First-principles data

compound, space group, case, functional, E_strained − E_unstrained [meV per atom], applied uniaxial stress (σ > 0 for tension) [GPa]
GeSi3, Pmma, "+2% uniaxial strain along [100], other dimensions held", DFT-PBEsol, 4.360, 3.338